r2SCAN+rVV10 run on CaAg2GeBr6 (#15) finished: V_zz(Ge) = 1.18 ×10²¹ V/m², EFG asymmetry (Ge) = 0.98, unsigned quadrupole coupling constant (QCC) of Ge = 5.60 MHz, frequency of the uppermost Ge NQR line = 0.855 MHz
r²SCAN run on Y2MgRu (#123) finished: V_zz(Ru) = 3.80 ×10²¹ V/m², EFG asymmetry (Ru) = 0.00, unsigned quadrupole coupling constant (QCC) of Ru = 42.3 MHz, frequency of the uppermost Ru NQR line = 12.7 MHz
r²SCAN run on Y2CoP (P21/m) finished: V_zz(Co) = -3.59 ×10²¹ V/m², EFG asymmetry (Co) = 0.63, unsigned quadrupole coupling constant (QCC) of Co = 36.4 MHz, frequency of the uppermost Co NQR line = 7.48 MHz, V_zz(P) = 0.84 ×10²¹ V/m², EFG asymmetry (P) = 0.50
r²SCAN run on Y8Ge5P (#82) finished: V_zz(P) = 3.75 ×10²¹ V/m², EFG asymmetry (P) = 0.00
r²SCAN run on NaLiNH (#62) finished: V_zz(Na) = -2.03 ×10²¹ V/m², EFG asymmetry (Na) = 0.51, unsigned quadrupole coupling constant (QCC) of Na = 5.12 MHz, frequency of the uppermost Na NQR line = 2.67 MHz, V_zz(Li) = 0.42 ×10²¹ V/m², EFG asymmetry (Li) = 0.52
r2SCAN+U run on Sr2ScMoO6 (P-1) finished: V_zz(Sr) = -2.56 ×10²¹ V/m², EFG asymmetry (Sr) = 0.48, unsigned quadrupole coupling constant (QCC) of Sr = 18.9 MHz, frequency of the uppermost Sr NQR line = 3.09 MHz, V_zz(Sc) = 1.75 ×10²¹ V/m², EFG asymmetry (Sc) = 0.43
r²SCAN run on Ag4Si (#114) finished: V_zz(Ag) = -6.56 ×10²¹ V/m², EFG asymmetry (Ag) = 0.67, V_zz(Si) = 0.92 ×10²¹ V/m², EFG asymmetry (Si) = 0.00
r²SCAN run on Sc4Ni2Ga5 (P2/m) finished: V_zz(Ni) = 6.88 ×10²¹ V/m², EFG asymmetry (Ni) = 0.37, unsigned quadrupole coupling constant (QCC) of Ni = 26.9 MHz, frequency of the uppermost Ni NQR line = 13.8 MHz
r2SCAN+rVV10 run on BiSb11 (#8) finished: V_zz(Bi) = -5.89 ×10²¹ V/m², EFG asymmetry (Bi) = 0.12, unsigned quadrupole coupling constant (QCC) of Bi = 60.1 MHz, frequency of the uppermost Bi NQR line = 10.0 MHz
r²SCAN run on FrLiF2 (#15) finished: V_zz(Fr) = 15.7 ×10²¹ V/m², EFG asymmetry (Fr) = 0.57, V_zz(Li) = 0.102 ×10²¹ V/m², EFG asymmetry (Li) = 0.30, unsigned quadrupole coupling constant (QCC) of Li = 0.098 MHz, frequency of the uppermost Li NQR line = 0.050 MHz
r²SCAN run on Y3RuIr2 (#164) finished: V_zz(Ru) = -0.06 ×10²¹ V/m², EFG asymmetry (Ru) = 0.00, unsigned quadrupole coupling constant (QCC) of Ru = 0.675 MHz, frequency of the uppermost Ru NQR line = 0.203 MHz
r²SCAN run on RhUS3 (Pnma) finished: V_zz(Rh) = 2.66 ×10²¹ V/m², EFG asymmetry (Rh) = 0.51
r2SCAN+rVV10 run on C16H28CuN4O14 (#2) finished: V_zz(Cu) = -12.7 ×10²¹ V/m², EFG asymmetry (Cu) = 0.06, unsigned quadrupole coupling constant (QCC) of Cu = 67.5 MHz, frequency of the uppermost Cu NQR line = 33.8 MHz
r2SCAN+rVV10 run on SrYCuTeS2 (#63) finished: V_zz(Sr) = -3.23 ×10²¹ V/m², EFG asymmetry (Sr) = 0.53, unsigned quadrupole coupling constant (QCC) of Sr = 23.8 MHz, frequency of the uppermost Sr NQR line = 3.88 MHz, V_zz(Y) = 3.66 ×10²¹ V/m², EFG asymmetry (Y) = 0.71
r²SCAN run on Pd5Te2 (#15) finished: V_zz(Te) = 6.42 ×10²¹ V/m², EFG asymmetry (Te) = 0.42
r²SCAN run on La2Ir4SnAs3 (#115) finished: V_zz(La) = 5.43 ×10²¹ V/m², EFG asymmetry (La) = 0.90, unsigned quadrupole coupling constant (QCC) of La = 27.0 MHz, frequency of the uppermost La NQR line = 5.29 MHz, V_zz(Sn) = -16.8 ×10²¹ V/m², EFG asymmetry (Sn) = 0.00
r2SCAN+rVV10 run on VS2 (vanadium(IV) sulfide) (#187) finished: V_zz(V) = -5.92 ×10²¹ V/m², EFG asymmetry (V) = 0.00, unsigned quadrupole coupling constant (QCC) of V = 7.45 MHz, frequency of the uppermost V NQR line = 1.60 MHz, V_zz(S) = -5.38 ×10²¹ V/m², EFG asymmetry (S) = 0.00
r²SCAN run on CaZn3In (#67) finished: V_zz(Ca) = 1.06 ×10²¹ V/m², EFG asymmetry (Ca) = 0.18, unsigned quadrupole coupling constant (QCC) of Ca = 1.05 MHz, frequency of the uppermost Ca NQR line = 0.224 MHz, V_zz(In) = -5.40 ×10²¹ V/m², EFG asymmetry (In) = 0.43
r2SCAN+rVV10 run on C18H16FeNO3Re (#2) finished: V_zz(N) = -6.46 ×10²¹ V/m², EFG asymmetry (N) = 0.14, unsigned quadrupole coupling constant (QCC) of N = 3.19 MHz, frequency of the uppermost N NQR line = 2.51 MHz, V_zz(Re) = 32.9 ×10²¹ V/m², EFG asymmetry (Re) = 0.19
r²SCAN run on Ti3Nb2Rh2 (#139) finished: V_zz(Nb) = 5.77 ×10²¹ V/m², EFG asymmetry (Nb) = 0.00, unsigned quadrupole coupling constant (QCC) of Nb = 44.7 MHz, frequency of the uppermost Nb NQR line = 7.44 MHz, V_zz(Rh) = -6.81 ×10²¹ V/m², EFG asymmetry (Rh) = 0.00
r²SCAN run on ZnV2O6 (P-31m) finished: V_zz(Zn) = -0.145 ×10²¹ V/m², EFG asymmetry (Zn) = 0.00, unsigned quadrupole coupling constant (QCC) of Zn = 0.429 MHz, frequency of the uppermost Zn NQR line = 0.129 MHz, V_zz(V) = 0.39 ×10²¹ V/m², EFG asymmetry (V) = 0.00
r²SCAN run on Y2Ni2Ge3 (#63) finished: V_zz(Ni) = -1.92 ×10²¹ V/m², EFG asymmetry (Ni) = 0.69, unsigned quadrupole coupling constant (QCC) of Ni = 7.53 MHz, frequency of the uppermost Ni NQR line = 4.05 MHz
r2SCAN+rVV10 run on Sc2HI3 (#12) finished: V_zz(H) = 0.03 ×10²¹ V/m²
r²SCAN run on MnTa4S8 (#194) finished: V_zz(Mn) = -2.59 ×10²¹ V/m², EFG asymmetry (Mn) = 0.03, unsigned quadrupole coupling constant (QCC) of Mn = 20.7 MHz, frequency of the uppermost Mn NQR line = 6.21 MHz